DFT results

Within r2SCAN+rVV10 with HSE06 band edges, monolayer PtS2 on Nb2CS2 (remark: this method failed a lab check: a barrier's change between two contacts, against spectra) is found to have an E_c − E_F at the interface of 1.482 eV and an E_F − E_v at the interface of 1.169 eV.